Calculated properties

| Compound | Symmetry | Method | Result |
|---|---|---|---|
| SnCl3 | R-3, no. 148 | r²SCAN | V/N 31 Å3/atom |
| SrAlSi | P63/mmc | r²SCAN, from the optical spectrum | plasma frequency of the Drude term 3.99 eV |